Simulation summary

formula & space group & system & theory & remark & A$_{iso}$(¹⁷⁷Hf) [MHz] & ¹⁷⁷Hf dipolar HFC A$_{dip}$ (A∥ = A$_{iso}$ + 2A_dip) [MHz] \\
\hline
ferroelectric orthorhombic hafnium oxide & - & carbon-titanium pair (C$_\text{O}$–Ti$_\text{Hf}$), charge +1, spin 1/2, on the O site with 3 Hf at a mean 2.10 Å, about C1 symmetry, nucleus: Hf with 7 O at 2.04 to 2.42 Å, 3.23 Å from the atom with the most spin & PBEsol on HSE06 geometries & hardly checked against measurements for such a metal; this charge is never the stable one; the electron may be partly the host's own; the isotropic part lacks core polarization & 27.8 & 1.66 \\
ordered Hf$_{0.5}$Zr$_{0.5}$O$_2$ & Pc, #7 & aluminum-lanthanum pair (Al$_\text{Hf}$–La$_\text{Zr}$), polar orthorhombic phase, Hf and Zr in alternate (001) planes, charge -1, spin 1/2, about C1 symmetry, nucleus: Hf with 7 O at 2.02 to 2.35 Å, 3.65 Å from the atom with the most spin & r2SCAN on HSE06 geometries & this charge is never the stable one; the isotropic part lacks core polarization & -7.30 & 1.07 \\